Simulation summary

According to ωB97X-D3(BJ), the addition reaction Ir(acac)(g) + CH4(g) → IrH(acac)(CH3)(g) (acac: acetylacetonate) has a Hirshfeld charge of Ir in the first reactant of 0.05 e, a second reactant's reacting C–H bond length of 1.10 Å, a Mayer's bond order for the reacting carbon-hydrogen bond in the second-listed reactant of 1.00 and a Hirshfeld partial charge on the C atom of the second reactant of -0.17 e.